Simulation summary

1. Te4O4SeS3 (Cm, No. 8): rVV10 hole mass (harmonic mean over directions) 0.661 m_e, shear modulus (Hill average) 20.69 GPa, Young's modulus (Hill average) 51.00 GPa, highest zone-centre vibration of the computed cell 558.6 cm⁻¹, energy of mixing from TeOSe and TeOS in the P21/m structure 1.396 meV/atom, Poisson's ratio (Hill average) 0.232
2. Ba6SnS8 (Fm-3m): LDA hole mass (harmonic mean over directions) 0.769 m_e
3. CGa4Cl6O (R3m): rVV10 hole mass (harmonic mean over directions) 1.123 m_e
4. ordered Mg0.2Zn0.8S0.8Te0.2 (R3m, No. 160): r2SCAN hole mass (harmonic mean over directions) 0.330 m_e